{"compound": "tetragonal Na2Li", "space_group": "I4/mcm, #140", "method": "DFT-r2SCAN", "resistivity times mean free path, ρλ (along c) [10⁻¹⁶ Ω m²]": 12.50}
{"compound": "hexagonal TaNbB2", "space_group": "P-6m2, #187", "system": "cell parameters taken from TaNbC2", "method": "DFT-r2SCAN", "resistivity times mean free path, ρλ (along c) [10⁻¹⁶ Ω m²]": 23.93}
{"compound": "rhombohedral InAlNSb", "space_group": "R3m, #160", "method": "DFT-r2SCAN", "resistivity times mean free path, ρλ (along c) [10⁻¹⁶ Ω m²]": 65.34}
{"compound": "L11 PtCu", "method": "DFT-r2SCAN", "resistivity times mean free path, ρλ (along c) [10⁻¹⁶ Ω m²]": 15.39}
{"compound": "L12 trinickel silicide", "system": "+1.6% [111] uniaxial strain, lateral dimensions fixed", "method": "DFT-PBEsol", "resistivity times mean free path, ρλ (along c) [10⁻¹⁶ Ω m²]": 25.71, "energy relative to the unstrained cell [meV/atom]": 3.493, "uniaxial stress, positive in tension [GPa]": 6.556}
{"compound": "hexagonal tungsten carbide", "method": "DFT-PBE", "resistivity times mean free path, ρλ (along c) [10⁻¹⁶ Ω m²]": 28.53}
{"compound": "tetragonal NbAlC", "space_group": "P4/nmm, #129", "method": "DFT-r2SCAN", "resistivity times mean free path, ρλ (along c) [10⁻¹⁶ Ω m²]": 13.72}
{"compound": "tetragonal VNbC", "space_group": "I-4m2, #119", "method": "DFT-r2SCAN", "resistivity times mean free path, ρλ (along c) [10⁻¹⁶ Ω m²]": 16.71}
{"compound": "trigonal TaSi2C3", "space_group": "P3m1, #156", "method": "DFT-r2SCAN", "resistivity times mean free path, ρλ (along c) [10⁻¹⁶ Ω m²]": 16.36}
{"compound": "tetragonal Ta2Si (ditantalum silicide)", "space_group": "I4/mcm, #140", "system": "under 8 GPa", "method": "DFT-PBEsol", "resistivity times mean free path, ρλ (along c) [10⁻¹⁶ Ω m²]": 15.22}
{"compound": "hcp magnesium metal", "method": "DFT-r2SCAN", "resistivity times mean free path, ρλ (along c) [10⁻¹⁶ Ω m²]": 9.726}
{"compound": "tetragonal Ta2NbRu3", "space_group": "P4/mmm, #123", "method": "DFT-r2SCAN", "resistivity times mean free path, ρλ (along c) [10⁻¹⁶ Ω m²]": 11.23}
{"compound": "cubic titanium monocarbide", "system": "-1.5% [111] uniaxial strain, lateral dimensions fixed", "method": "DFT-PBEsol", "resistivity times mean free path, ρλ (along c) [10⁻¹⁶ Ω m²]": 21.04, "energy relative to the unstrained cell [meV/atom]": 3.449, "uniaxial stress, positive in tension [GPa]": -7.575}
{"compound": "tetragonal Ta3Ru2Al", "space_group": "P4/mmm, #123", "method": "DFT-r2SCAN", "resistivity times mean free path, ρλ (along c) [10⁻¹⁶ Ω m²]": 52.82}
{"compound": "RuCu2Al", "space_group": "P-3m1", "system": "on the lattice of AgCu2Al", "method": "DFT-r2SCAN", "resistivity times mean free path, ρλ (along c) [10⁻¹⁶ Ω m²]": 11.24}
{"compound": "AlB2-type TiB2", "space_group": "P6/mmm", "method": "DFT-PBE", "resistivity times mean free path, ρλ (along c) [10⁻¹⁶ Ω m²]": 27.86}
{"compound": "Be", "space_group": "P63/mmc", "method": "DFT-PBE", "resistivity times mean free path, ρλ (along c) [10⁻¹⁶ Ω m²]": 25.22}
{"compound": "hcp Zn", "space_group": "P63/mmc", "method": "DFT-PBE", "resistivity times mean free path, ρλ (along c) [10⁻¹⁶ Ω m²]": 8.229}
{"compound": "tetragonal Al2Ge", "space_group": "I4/mcm, #140", "method": "DFT-PBEsol", "resistivity times mean free path, ρλ (along c) [10⁻¹⁶ Ω m²]": 7.037}
{"compound": "tetragonal Zr2Mo2CN", "space_group": "I-4m2, #119", "method": "DFT-r2SCAN", "resistivity times mean free path, ρλ (along c) [10⁻¹⁶ Ω m²]": 32.35, "Poisson's ratio (Hill average)": 0.318, "longitudinal speed of sound in a polycrystal [km/s]": 5.965, "transverse speed of sound in a polycrystal [km/s]": 3.082, "elastic Debye temperature [K]": 422.1}
{"compound": "tetragonal HfTaNbN3", "space_group": "I4mm, #107", "method": "DFT-r2SCAN", "resistivity times mean free path, ρλ (along c) [10⁻¹⁶ Ω m²]": 213.9}
{"compound": "tetragonal YNi2B2C (yttrium nickel borocarbide)", "space_group": "I4/mmm, #139", "method": "DFT-r2SCAN", "resistivity times mean free path, ρλ (along c) [10⁻¹⁶ Ω m²]": 11.33}
{"compound": "hcp Y", "space_group": "P63/mmc", "method": "DFT-r2SCAN", "resistivity times mean free path, ρλ (along c) [10⁻¹⁶ Ω m²]": 6.391}
{"compound": "tetragonal LaNi2Si2", "space_group": "I4/mmm, #139", "method": "DFT-PBEsol", "resistivity times mean free path, ρλ (along c) [10⁻¹⁶ Ω m²]": 9.948}